First-principles data

Within LDA, an ultrathin sheet of CoTe$_2$ (bilayer, parallel stacking, Te over Te) is found to have a work function of 5.02 eV.

Within PBEsol, SnGeSi$_4$ in Pmma, #51 ((2,2) superlattice) is found to have a volume of 22.6 Å³/atom.

Li$_2$VS$_2$ in Fmm2, #42 was studied in SevenNet-l3i5 (machine-learned potential), where its bulk modulus equals 41 GPa.

Within PBE, CoNiSi$_4$ in P4/mmm, #123 is found to have a volume of 13.0 Å³/atom.

RbLaHfZrO$_6$ in Amm2, #38 ((2,2) superlattice) was studied in PBEsol, where its electron effective mass equals 0.71 m_e.

Within r²SCAN, an ultrathin sheet of WSe$_2$ is found to have an ionization potential of 5.29 eV.

Within PET-OMat-S (machine-learned potential), LiTaS$_3$ in R3c, #161 is found to have a formation energy of -0.97 eV/atom.

LaRhAs in I4$_1$md, #109 was studied in r²SCAN, where its density of states within about 0.4 eV of the Fermi level equals 0.545 states/eV per atom.